Calculated properties

Crystal; Symmetry; Method; Result
Hf₄MgN₅; I4/m; PBEsol; "stiffness matrix element C33 590.2 GPa; stiffness matrix element C44 157.8 GPa; Hill-averaged Poisson ratio 0.213; polycrystalline longitudinal sound velocity 6.472 km s⁻¹; isotropic aggregate V_S 3.909 km s⁻¹; Debye temperature from elastic wave velocities 575.3 K"
CaLa2Pt2; P4/mbm; PBEsol; "stiffness matrix element C33 111.5 GPa; stiffness matrix element C44 22.19 GPa; Hill-averaged Poisson ratio 0.378; polycrystalline longitudinal sound velocity 3.287 km s⁻¹; isotropic aggregate V_S 1.457 km s⁻¹; Debye temperature from elastic wave velocities 166.4 K"
La3RhAg2In3; P-62m; PBEsol; "stiffness matrix element C33 100.5 GPa; stiffness matrix element C44 35.79 GPa; Hill-averaged Poisson ratio 0.347; polycrystalline longitudinal sound velocity 3.575 km s⁻¹; isotropic aggregate V_S 1.730 km s⁻¹; Debye temperature from elastic wave velocities 200.4 K"
CaMg4Ag2; P42/mnm; PBEsol; "stiffness matrix element C33 75.41 GPa; stiffness matrix element C44 33.92 GPa; Hill-averaged Poisson ratio 0.287; polycrystalline longitudinal sound velocity 4.538 km s⁻¹; isotropic aggregate V_S 2.479 km s⁻¹; Debye temperature from elastic wave velocities 292.1 K"
CoMnBaP₂; I4̄m2; r2SCAN; "stiffness matrix element C33 121.6 GPa; stiffness matrix element C44 52.75 GPa; Hill-averaged Poisson ratio 0.244; polycrystalline longitudinal sound velocity 5.487 km s⁻¹; isotropic aggregate V_S 3.194 km s⁻¹; Debye temperature from elastic wave velocities 403.0 K"
La2InGe2; P4/mbm; r2SCAN; "stiffness matrix element C33 114.7 GPa; stiffness matrix element C44 50.66 GPa; Hill-averaged Poisson ratio 0.266; polycrystalline longitudinal sound velocity 3.986 km s⁻¹; isotropic aggregate V_S 2.251 km s⁻¹; Debye temperature from elastic wave velocities 249.8 K"
In₇As₃Sb₄; R3m; PBEsol; "stiffness matrix element C33 86.01 GPa; stiffness matrix element C44 19.63 GPa; Hill-averaged Poisson ratio 0.301; estimated Vickers hardness (empirical correlation) 3.249 GPa"
Pd₂PtTe₆; R3̄; PBEsol; "stiffness matrix element C33 77.64 GPa; stiffness matrix element C44 34.33 GPa; Hill-averaged Poisson ratio 0.286; polycrystalline longitudinal sound velocity 3.522 km s⁻¹; isotropic aggregate V_S 1.927 km s⁻¹; Debye temperature from elastic wave velocities 221.6 K"
AuSrP; I4̄m2; PBEsol; "stiffness matrix element C33 155.4 GPa; stiffness matrix element C44 30.05 GPa; Hill-averaged Poisson ratio 0.298; polycrystalline longitudinal sound velocity 3.963 km s⁻¹; isotropic aggregate V_S 2.124 km s⁻¹; Debye temperature from elastic wave velocities 249.8 K"
Ca5Mg; P4/mmm; PBEsol; "stiffness matrix element C33 21.15 GPa; stiffness matrix element C44 16.51 GPa; Hill-averaged Poisson ratio 0.309; polycrystalline longitudinal sound velocity 4.352 km s⁻¹; isotropic aggregate V_S 2.289 km s⁻¹; Debye temperature from elastic wave velocities 228.0 K"
GaCuZn₂S₄; I4̄2m; PBEsol; "stiffness matrix element C33 113.1 GPa; stiffness matrix element C44 50.09 GPa; Hill-averaged Poisson ratio 0.310; polycrystalline longitudinal sound velocity 5.502 km s⁻¹; isotropic aggregate V_S 2.888 km s⁻¹; Debye temperature from elastic wave velocities 361.9 K"
RhHf₃S₆; R3̄; PBEsol; "stiffness matrix element C33 147.2 GPa; stiffness matrix element C44 51.78 GPa; Hill-averaged Poisson ratio 0.236; polycrystalline longitudinal sound velocity 4.510 km s⁻¹; isotropic aggregate V_S 2.651 km s⁻¹; Debye temperature from elastic wave velocities 330.5 K"
CaKRbH₄; I4mm; PBEsol; "stiffness matrix element C33 39.17 GPa; stiffness matrix element C44 11.56 GPa; Hill-averaged Poisson ratio 0.217; polycrystalline longitudinal sound velocity 4.363 km s⁻¹; isotropic aggregate V_S 2.623 km s⁻¹; Debye temperature from elastic wave velocities 319.2 K"
PtCo₂Te₆; P3̄1m; PBEsol; "stiffness matrix element C33 68.18 GPa; stiffness matrix element C44 30.05 GPa; Hill-averaged Poisson ratio 0.289; polycrystalline longitudinal sound velocity 3.479 km s⁻¹; isotropic aggregate V_S 1.896 km s⁻¹; Debye temperature from elastic wave velocities 222.8 K"
BiAuAg₂Ca₄; R3̄m; PBEsol; "stiffness matrix element C33 65.68 GPa; stiffness matrix element C44 19.98 GPa; highest Γ-point phonon frequency of the simulation cell 194.1 1/cm; Hill-averaged Poisson ratio 0.308; polycrystalline longitudinal sound velocity 3.308 km s⁻¹; isotropic aggregate V_S 1.743 km s⁻¹"
GaPt₂La; P6₃/mmc; PBEsol; "stiffness matrix element C33 129.0 GPa; stiffness matrix element C44 35.23 GPa; Hill-averaged Poisson ratio 0.345; polycrystalline longitudinal sound velocity 3.645 km s⁻¹; isotropic aggregate V_S 1.771 km s⁻¹; Debye temperature from elastic wave velocities 217.9 K"
ZrMoCr2C2; P4mm; PBEsol; "stiffness matrix element C33 505.0 GPa; stiffness matrix element C44 120.9 GPa; Hill-averaged Poisson ratio 0.264; polycrystalline longitudinal sound velocity 7.766 km s⁻¹; isotropic aggregate V_S 4.396 km s⁻¹; Debye temperature from elastic wave velocities 643.9 K"
HfNbInC; P-3m1; PBEsol; "stiffness matrix element C33 272.9 GPa; stiffness matrix element C44 102.7 GPa; Hill-averaged Poisson ratio 0.224; polycrystalline longitudinal sound velocity 5.412 km s⁻¹; isotropic aggregate V_S 3.228 km s⁻¹; Debye temperature from elastic wave velocities 419.5 K"
Ni₂RuY₃; P4/mmm; PBEsol; "stiffness matrix element C33 160.3 GPa; stiffness matrix element C44 38.67 GPa; Hill-averaged Poisson ratio 0.312; polycrystalline longitudinal sound velocity 4.717 km s⁻¹; isotropic aggregate V_S 2.466 km s⁻¹; Debye temperature from elastic wave velocities 309.8 K"
Y₅CN₄; R3̄m; r2SCAN; "stiffness matrix element C33 318.1 GPa; stiffness matrix element C44 112.6 GPa; Hill-averaged Poisson ratio 0.222; polycrystalline longitudinal sound velocity 7.346 km s⁻¹; isotropic aggregate V_S 4.391 km s⁻¹; Debye temperature from elastic wave velocities 586.2 K"
IrFeLaSi₂; I4̄m2; PBEsol; "stiffness matrix element C33 195.1 GPa; stiffness matrix element C44 101.8 GPa; Hill-averaged Poisson ratio 0.242; polycrystalline longitudinal sound velocity 5.479 km s⁻¹; isotropic aggregate V_S 3.195 km s⁻¹; Debye temperature from elastic wave velocities 413.8 K"
Al₂Pt₃Nb; P4/mmm; PBEsol; "stiffness matrix element C33 296.8 GPa; stiffness matrix element C44 99.42 GPa; Hill-averaged Poisson ratio 0.339; polycrystalline longitudinal sound velocity 4.892 km s⁻¹; isotropic aggregate V_S 2.415 km s⁻¹; Debye temperature from elastic wave velocities 329.1 K"
Sc₃As₂S; P3̄m1; PBEsol; "stiffness matrix element C33 158.9 GPa; stiffness matrix element C44 81.27 GPa; Hill-averaged Poisson ratio 0.229; polycrystalline longitudinal sound velocity 6.244 km s⁻¹; isotropic aggregate V_S 3.701 km s⁻¹; Debye temperature from elastic wave velocities 458.2 K"
TiMoSi; P-62m; PBEsol; "stiffness matrix element C33 269.0 GPa; stiffness matrix element C44 89.98 GPa; Hill-averaged Poisson ratio 0.312; polycrystalline longitudinal sound velocity 6.937 km s⁻¹; isotropic aggregate V_S 3.624 km s⁻¹; Debye temperature from elastic wave velocities 492.4 K"